Calculated properties

AsCsO6Te (space group P312) was studied in r²SCAN, where its electrons per atom (filled shells, Te 5s) equals 0.8, its band centre from the valence band top (filled shells, Te 5s) equals -9.24 eV, its electrons per atom (filled shells, Te 5p) equals 1.3, its band centre from the valence band top (filled shells, Te 5p) equals -4.78 eV, its electrons per atom (filled shells, O 2p) equals 5.0 and its band centre from the valence band top (filled shells, O 2p) equals -1.94 eV. Within r²SCAN, Ba2Sr4Ca3 (space group C2/m) is found to have an electrons per atom (filled shells, Ba 5p) of 6.0 and a band centre from the Fermi level (filled shells, Ba 5p) of -14.52 eV. Within r²SCAN+rVV10, C16H14N4O (space group P21) is found to have an electrons per atom (filled shells, C 2p) of 2.8, a band centre from the valence band top (filled shells, C 2p) of -4.46 eV, an electrons per atom (filled shells, H 1s) of 0.7, a band centre from the valence band top (filled shells, H 1s) of -5.95 eV, an electrons per atom (filled shells, O 2p) of 4.2 and a band centre from the valence band top (filled shells, O 2p) of -4.49 eV. B2F2O3Pb (space group P31m) was studied in r²SCAN, where its electrons per atom (filled shells, O 2p) equals 4.9, its band centre from the valence band top (filled shells, O 2p) equals -2.82 eV, its electrons per atom (filled shells, F 2p) equals 5.5 and its band centre from the valence band top (filled shells, F 2p) equals -3.79 eV. Within r²SCAN, AgAlGa2 (space group P3m1) is found to have an electrons per atom (filled shells, Ag 4d) of 9.8, a band centre from the Fermi level (filled shells, Ag 4d) of -5.11 eV, an electrons per atom (filled shells, Ga 4s) of 1.3, a band centre from the Fermi level (filled shells, Ga 4s) of -5.50 eV, an electrons per atom (filled shells, Ga 4p) of 2.0 and a band centre from the Fermi level (filled shells, Ga 4p) of -4.15 eV. AlCa2GaO5 (space group Cmc21) was studied in r²SCAN, where its electrons per atom (filled shells, O 2p) equals 5.2 and its band centre from the valence band top (filled shells, O 2p) equals -1.96 eV. Within r²SCAN+rVV10, OsSe2 (space group C2/m) is found to have an electrons per atom (filled shells, Os 5d) of 6.7, a band centre from the valence band top (filled shells, Os 5d) of -3.09 eV, an electrons per atom (filled shells, Se 4p) of 4.2 and a band centre from the valence band top (filled shells, Se 4p) of -3.92 eV. Within r²SCAN, Ca3MgSc3Se8 (space group R-3m) is found to have an electrons per atom (filled shells, Sc 3d) of 1.7, an electrons per atom (filled shells, Se 4p) of 5.1 and a band centre from the Fermi level (filled shells, Se 4p) of -3.93 eV. Within r²SCAN, Ge3NiSc (space group Cmmm) is found to have an electrons per atom (filled shells, Ge 4p) of 2.9 and a band centre from the Fermi level (filled shells, Ge 4p) of -4.05 eV. Ga4NiPt (space group P4/mmm) was studied in r²SCAN, where its electrons per atom (filled shells, Ni 3d) equals 8.9, its band centre from the Fermi level (filled shells, Ni 3d) equals -2.21 eV, its electrons per atom (filled shells, Pt 5d) equals 8.9, its band centre from the Fermi level (filled shells, Pt 5d) equals -3.99 eV, its electrons per atom (filled shells, Ga 4s) equals 1.1 and its band centre from the Fermi level (filled shells, Ga 4s) equals -6.78 eV. In4La (space group Imma) was studied in r²SCAN, where its electrons per atom (filled shells, La 5d) equals 2.4, its band centre from the Fermi level (filled shells, La 5d) equals -2.19 eV, its electrons per atom (filled shells, La 4f) equals 0.1, its band centre from the Fermi level (filled shells, La 4f) equals -1.18 eV, its electrons per atom (filled shells, In 5s) equals 1.1 and its band centre from the Fermi level (filled shells, In 5s) equals -5.26 eV. Within r²SCAN, B2MoTa (space group Amm2) is found to have an electrons per atom (filled shells, Ta 5d) of 3.9, a band centre from the Fermi level (filled shells, Ta 5d) of -3.91 eV, an electrons per atom (filled shells, Mo 4d) of 5.2, a band centre from the Fermi level (filled shells, Mo 4d) of -3.68 eV, an electrons per atom (filled shells, B 2p) of 2.5 and a band centre from the Fermi level (filled shells, B 2p) of -5.30 eV. Within r²SCAN, Hf2NPdTi (space group P4/mmm) is found to have an electrons per atom (filled shells, N 2p) of 4.1 and a band centre from the Fermi level (filled shells, N 2p) of -5.62 eV. Within r²SCAN, La3Mg2Pt3 (space group P63/mcm) is found to have an electrons per atom (filled shells, La 5d) of 2.3, a band centre from the Fermi level (filled shells, La 5d) of -2.43 eV, an electrons per atom (filled shells, La 4f) of 0.2, a band centre from the Fermi level (filled shells, La 4f) of -2.28 eV, an electrons per atom (filled shells, Pt 5d) of 9.0 and a band centre from the Fermi level (filled shells, Pt 5d) of -3.39 eV. InOF (space group P41212) was studied in r²SCAN, where its electrons per atom (filled shells, In 5s) equals 0.5, its band centre from the valence band top (filled shells, In 5s) equals -4.83 eV, its electrons per atom (filled shells, In 5p) equals 0.6, its band centre from the valence band top (filled shells, In 5p) equals -3.30 eV, its electrons per atom (filled shells, O 2p) equals 5.0 and its band centre from the valence band top (filled shells, O 2p) equals -1.51 eV. Within r²SCAN+rVV10, C14H13AuClN3 (space group P-1) is found to have an electrons per atom (filled shells, C 2p) of 2.8, a band centre from the valence band top (filled shells, C 2p) of -4.79 eV, an electrons per atom (filled shells, Cl 3p) of 5.6 and a band centre from the valence band top (filled shells, Cl 3p) of -1.57 eV.